DFT results

At the mBEEF level, Rb4Mg2SnSi (Amm2, no. 38) shows a directionally averaged hole effective mass (harmonic mean) of 1.492 m₀.

At the LAK level, Na4Li4HfTiO8 (P-1, no. 2) (remark: doubtful) shows a directionally averaged hole effective mass (harmonic mean) of 1.408 m₀.

At the DFT-LDA level, In2CS (I-42d, no. 122) shows a directionally averaged hole effective mass (harmonic mean) of 0.187 m₀.

According to SOGGA, Cs2MgSi (Cmcm, no. 63) has a directionally averaged hole effective mass (harmonic mean) of 0.584 m₀, a polycrystalline shear modulus in the Voigt-Reuss-Hill approximation of 5.93 GPa, an aggregate Young's modulus Y (VRH) of 15.53 GPa, a Poisson's ratio ν_H in the Hill approximation of 0.308 and a polycrystalline longitudinal elastic wave velocity v_l of 2.531 km s⁻¹.

According to rev-vdW-DF2, Ge6SnSe8 (R-3, no. 148) (remark: doubtful) has a directionally averaged hole effective mass (harmonic mean) of 1.115 m₀.

At the GGA-PBEsol level, BaMgAsH (P4/nmm, no. 129) shows a directionally averaged hole effective mass (harmonic mean) of 0.400 m₀, a polycrystalline shear modulus in the Voigt-Reuss-Hill approximation of 26.05 GPa, an aggregate Young's modulus Y (VRH) of 63.79 GPa, an elastic stiffness constant C11 of 96.05 GPa and an elastic stiffness constant C12 of 14.93 GPa.

According to DFT-LDA, bismuth oxyfluoride (BiOF) (P3m1, no. 156) has a directionally averaged hole effective mass (harmonic mean) of 1.557 m₀.

According to GGA-PBEsol, YInAl2O6 (Cm, no. 8) has a directionally averaged hole effective mass (harmonic mean) of 1.738 m₀.

According to HSE06+D3, Al4Se4BrClI2 (P1, no. 1) (in the Al4Te4BrClI2 lattice) (remark: doubtful) has a directionally averaged hole effective mass (harmonic mean) of 1.061 m₀.

According to r²SCAN, TaCoSi (F-43m) (remark: doubtful) has a directionally averaged hole effective mass (harmonic mean) of 1.161 m₀.

According to AK13, Zn2Sb2O7 (C2/m, no. 12) (uniaxial strain ∥ [001]: -1.2%) has a directionally averaged hole effective mass (harmonic mean) of 3.089 m₀.

According to TASK, MgSn2Cl6 (C2/m, no. 12) has a directionally averaged hole effective mass (harmonic mean) of 2.016 m₀.

According to rVV10, C10H10O2S2 (C2/c) (-1.5% biaxial strain in the (010) plane) (remark: doubtful) has a directionally averaged hole effective mass (harmonic mean) of 8.289 m₀.

At the r²SCAN level, PNbO4 (C2/c, no. 15) (remark: doubtful) shows a directionally averaged hole effective mass (harmonic mean) of 2.512 m₀.

According to TM, scheelite-type yttrium orthovanadate (uniaxial strain ∥ [001]: -4.5%) (remark: doubtful) has a directionally averaged hole effective mass (harmonic mean) of 2.185 m₀.

According to GGA-PBEsol, Ag4SiGeS6 (P1, no. 1) has a directionally averaged hole effective mass (harmonic mean) of 0.471 m₀.

According to HISS, CsTlIn2ICl3 (P1) (P1 order with 45% unlike pairs) has a directionally averaged hole effective mass (harmonic mean) of 1.395 m₀.

According to r²SCAN, rubidium tetrachloroaurate (RbAuCl4) (C2/c, no. 15) (remark: doubtful) has a directionally averaged hole effective mass (harmonic mean) of 3.121 m₀.

At the mTASK level, MgGeN2 (R-3m) shows a directionally averaged hole effective mass (harmonic mean) of 0.631 m₀.

According to GGA-PBEsol, PbBiAsS5 (P-1, no. 2) (remark: doubtful) has a directionally averaged hole effective mass (harmonic mean) of 0.992 m₀.

At the GGA-PBEsol level, Pb3O4 (Pbam) (at 3 GPa) shows a directionally averaged hole effective mass (harmonic mean) of 0.331 m₀.

At the GGA-PBEsol level, Sr4PbSe5 (I4/mmm) shows a directionally averaged hole effective mass (harmonic mean) of 0.208 m₀.

According to r²SCAN, cubic aluminum nitride (F-43m, no. 216) (remark: doubtful) has a directionally averaged hole effective mass (harmonic mean) of 0.686 m₀.

At the vdW-DF-cx level, C9H5N (P-1, no. 2) shows a directionally averaged hole effective mass (harmonic mean) of 3.453 m₀.

At the r2SCAN-L level, AgZn2GaS4 (Aem2, no. 39) (remark: doubtful) shows a directionally averaged hole effective mass (harmonic mean) of 0.989 m₀.

According to LAK, Al4As3Sb (R3m, no. 160) (uniaxial strain ∥ [0001]: -1%) has a directionally averaged hole effective mass (harmonic mean) of 0.284 m₀, a strain energy per atom of 1.044 meV atom⁻¹ and a σ (uniaxial, tension positive) of -1.323 GPa.

According to r²SCAN, GaBN2 (P3m1, no. 156) has a directionally averaged hole effective mass (harmonic mean) of 0.669 m₀.

According to AM05, Al2SSe2 (I41md, no. 109) has a directionally averaged hole effective mass (harmonic mean) of 0.521 m₀.

According to SCAN, In2ScAlO6 (C2/m, no. 12) has a directionally averaged hole effective mass (harmonic mean) of 1.352 m₀.

At the GGA-PBEsol level, karrooite (magnesium dititanate) shows a directionally averaged hole effective mass (harmonic mean) of 1.049 m₀.

According to GGA-PBEsol, Ba4Bi2S (I4/mmm) (at 4.5 GPa) (remark: doubtful: the gap is so narrow that the bands may be inverted) has a directionally averaged hole effective mass (harmonic mean) of 0.408 m₀.

At the r²SCAN level, PbCd4Te5 (R3m, no. 160) shows a directionally averaged hole effective mass (harmonic mean) of 0.636 m₀.